Computed values

Formula, Space group, Functional, Remark, Highest magnetic moment on any atom [μB], Magnetization [T], Ferromagnetic stabilization energy relative to the lowest competing magnetic order [meV per magnetic atom]
Co2YCa7O12, "R3, no. 146", r2SCAN+U, the magnetic order is undecided, 1.05, 0.04, -0.4